Simulation summary

compound	case	functional	remark	onset of the O K-edge absorption (where the cross-section reaches 0.25 Mb) [eV]	centroid of the O K-edge absorption (over 528 to 548 eV) [eV]	peak energy of the O K-edge absorption (1st of 5 peaks) [eV]	peak energy of the O K-edge absorption (2nd of 5 peaks) [eV]	peak energy of the O K-edge absorption (3rd of 5 peaks) [eV]	peak energy of the O K-edge absorption (4th of 5 peaks) [eV]
amorphous Ga-Zn oxide (Ga:Zn = 1:1)	O atom (neighbours Ga at 1.81 Å (which has 4 O), Zn at 1.92 Å (4 O), Ga at 1.95 Å (5 O)), defect-free, quenched sample 4, 1 eV broadening, energy scale calibrated to ZnO's measured peak	LAK with a full core hole on r2SCAN geometries	such values missed their lab check; a learned potential made the glass	532.54	539.02	535.1	536.7	539.2	544.8